First-principles data

Q: What does DD-PBE0 on r2SCAN geometries give for an extra Y atom in amorphous In2O3 (Fermi level at mid-gap) (remark: not checked against measurements; a learned potential made the glass)?
A: The most stable charge state is 3 e.

Task: estimate the HSE06 on r2SCAN geometries result for Cl dopant on the C sublattice at the Si core of the 90° Shockley partial on the basal plane in silicon carbide (P6₃mc) (4H polytype, Burgers vector 1/3⟨1-100⟩, line along ⟨11-20⟩, glide plane (0001), core structure: glide set, with the double-period reconstruction, one defect per 12.3 Å of line) (remark: not checked against measurements).
Answer: most stable charge state (at the core, Fermi level at mid-gap) 3 e, most stable charge state (in the bulk, Fermi level at mid-gap) 3 e, transition level above the bulk valence band (+3/+2, at the core) 1.79 eV, transition level above the bulk valence band (+2/+1, at the core) 1.95 eV, transition level above the bulk valence band (+1/0, at the core) 2.54 eV and transition level above the bulk valence band (0/-1, at the core) 2.70 eV